First-principles data

PBEsol predicts that tetragonal Li$_3$SbO$_4$ [I4/mmm] has a CBM effective mass of 0.59 m_e.